Simulation summary

| compound | symmetry | case | functional | remark | result |
|---|---|---|---|---|---|
| an extra Zn atom in fluorosilicate glass (SiOF) with 7% F | - | charge 0, mean over cells' lowest sites | r2SCAN meta-GGA | not checked against measurements; the glass is a bond-switching model | solution energy with respect to elemental bulk Zn 1.41 eV; solution energy (atomic Zn reference) -0.06 eV |
| niobium mononitride | P-6m2, no. 187 | Si_i center | optB86b-vdW on r²SCAN geometries | not checked against measurements | Si defect formation energy (reference: elemental bulk Si) 8.20 eV |
| RuAl | Pm-3m | Co on Al's site | RPBE on r²SCAN geometries | not checked against measurements | dissolution energy of Co with elemental bulk Co and Al as reference states 1.93 eV |
| an extra Mo atom in amorphous Ta75Si25 | - | relaxed from the largest voids, mean over sites | RPBE on r²SCAN geometries | not checked against measurements; a learned potential made the glass | solution energy with respect to elemental bulk Mo 1.06 eV |
| scandium trialuminide | Pm-3m, no. 221 | Co_Al center | RPBE on r²SCAN geometries | not checked against measurements | dissolution energy of Co with elemental bulk Co and Al as reference states 0.04 eV |
| interstitially incorporated Ru in amorphous Si2N2O | - | net charge 0, mean of per-cell minimum-energy sites | PBEsol on r²SCAN geometries | not checked against measurements; a learned potential made the glass; the guest binds to a flaw of the glass in some cells; the glass settled further in some cells; this method may prefer other sites | solution energy with respect to elemental bulk Ru 2.82 eV; solution energy (atomic Ru reference) -4.95 eV |
| Ti2AlC | P63/mmc, no. 194 | Mo_Al center | optB86b-vdW on r²SCAN geometries | not checked against measurements | dissolution energy of Mo with elemental bulk Mo and Al as reference states 2.05 eV |
| copper dialuminide | I4/mcm, no. 140 | Ta_Cu center, rich limits from the elemental reference phases or the onset of spontaneous vacancy formation, neglecting secondary compound phases | PBEsol on r²SCAN geometries | not checked against measurements | Ta impurity formation energy in the Cu-rich limit, referenced to bulk Ta 2.01 eV; Ta impurity formation energy in the Al-rich limit, referenced to bulk Ta 1.49 eV |
| interstitially incorporated Ru in amorphous TiO2 | - | total charge +4, EF halfway between the band edges, sample mean over cells with the metal at each cell's lowest-energy site | PBEsol on r²SCAN geometries | not checked against measurements; a learned potential made the glass | solution energy with respect to elemental bulk Ru -0.06 eV; solution energy (atomic Ru reference) -7.83 eV |
| surplus Cu atom in BPSG with three B and two P atoms per 14 Si atoms | - | total charge +1, EF halfway between the band edges, sample mean over cells with the metal at each cell's lowest-energy site | DD-PBE0 on r²SCAN geometries | not checked against measurements; the glass is a bond-switching model | solution energy (atomic Cu reference) -2.96 eV |
| titanium mononitride | Fm-3m, no. 225 | Al_N center | RPBE on r²SCAN geometries | not checked against measurements | solution energy of Al relative to bulk Al and N2 7.91 eV |
| amorphous hydrogenated silicon with 10 at.% hydrogen content (simulated as H12Si108) | - | one H2 molecule, lowest-energy interstitial site of one cell, centre 2.7 Å from the nearest pristine host atom, shortest nonbonded contact H···H 2.37 Å | rev-vdW-DF2 on r²SCAN+rVV10 geometries | not checked against measurements; a learned potential made the glass | solution energy (relative to the free gas, negative if bound) -0.16 eV |
| hafnium | P63/mmc, no. 194 | N_i center, energetically favored site, nitrogen surrounded by 6 Hf, supplied by NH3 decomposition giving off H2 | RPBE on rescaled r²SCAN geometries | the same calculation in r2SCAN missed its lab check on heats of solution | heat of solution without zero-point correction -2.60 eV; dissolution energy with r2SCAN zero-point correction -3.01 eV |
| an extra Co atom in borosilicate glass with four B to 15 Si | - | charge +1, Fermi level at mid-gap, mean over cells' lowest sites | HSE06 on r²SCAN geometries | not checked against measurements; the glass is a bond-switching model | solution energy (atomic Co reference) -1.70 eV |
| tantalum metal | Im-3m, no. 229 | O_i center, energetically favored site, oxygen surrounded by 6 Ta, supplied by H2O decomposition giving off H2 | PBEsol on rescaled r²SCAN geometries | the same calculation in r2SCAN missed its lab check on heats of solution | heat of solution without zero-point correction -1.17 eV; dissolution energy with r2SCAN zero-point correction -1.38 eV |
| extra Cu atom in fluorosilicate glass (SiOF) with 7% F | - | net charge 0, mean of per-cell minimum-energy sites | PBEsol on r²SCAN geometries | not checked against measurements; the glass is a bond-switching model | solution energy with respect to elemental bulk Cu 3.82 eV; solution energy (atomic Cu reference) -0.25 eV |
| an extra Pb atom in amorphous InGaZnO4 | - | charge +2, Fermi level at mid-gap, mean over cells' lowest sites | r²SCAN+rVV10 on r²SCAN geometries | not checked against measurements; a learned potential made the glass | solution energy with respect to elemental bulk Pb -2.20 eV; solution energy (atomic Pb reference) -5.30 eV |
| titanium trialuminide | I4/mmm, no. 139 | Mn_Ti center | r2SCAN meta-GGA | not checked against measurements | dissolution energy of Mn with elemental bulk Mn and Ti as reference states 1.06 eV |
| an extra Ir atom in amorphous HfO2 | - | charge 0, mean over cells' lowest sites | r²SCAN+rVV10 on r²SCAN geometries | not checked against measurements; a learned potential made the glass; the glass settled further in some cells | solution energy with respect to elemental bulk Ir 3.44 eV; solution energy (atomic Ir reference) -4.14 eV |
| molybdenum monocarbide | P-6m2, no. 187 | Cu_i center | r2SCAN meta-GGA | not checked against measurements | Cu defect formation energy (reference: elemental bulk Cu) 5.83 eV |
| titanium disilicide | Fddd, no. 70 | one Br atom captured by the Si monovacancy, Br with 5 Ti and 9 Si neighbors, incl. vacancy formation, μ_Br from HBr with H2 released, μ_Si from pure Si | RPBE on rescaled r²SCAN geometries | not checked against measurements | heat of solution without zero-point correction 2.55 eV; dissolution energy with r2SCAN zero-point correction 2.56 eV |
| tungsten disilicide | I4/mmm, no. 139 | Au_i center | RPBE on r²SCAN geometries | not checked against measurements; may not be converged with the cell's size | Au defect formation energy (reference: elemental bulk Au) 6.16 eV |
| WC | P-6m2 | interstitial Ag | RPBE on r²SCAN geometries | not checked against measurements; it pushes an atom of C off its site | Ag defect formation energy (reference: elemental bulk Ag) 13.37 eV |
| borophosphosilicate glass with three B and two P to 14 Si (modelled as Si28B6P4O75) | - | one Kr atom, at one cell's lowest site, centred 2.9 Å from the nearest atom of the undisturbed glass, closest contact Kr to O 3.12 Å | r²SCAN on r²SCAN+rVV10 geometries | not checked against measurements; the glass is a bond-switching model | solution energy (relative to the free gas, negative if bound) 0.12 eV |